DFT results

Nb5Mo3 [R32] was studied in PET-OMat-S (machine-learned potential), where its ΔE_f equals 0.08 eV/atom.
Within r2SCAN, trigonal Hg3SSe2 [P-3m1, #164] (remark: doubtful) is found to have a ΔE_f of -0.08 eV/atom.
Within PBE, tetragonal Ru5Nb2Ta2Ti [P4/mmm, #123] is found to have a ΔE_f of -0.36 eV/atom.
orthorhombic NaOH [Pbcm, #57] was studied in SevenNet-l3i5+D3(BJ) (machine-learned potential), where its ΔE_f equals -1.40 eV/atom. Experiment gives NaOH (rhombic, Cmcm) a formation enthalpy of -425 kJ/mol (298 K).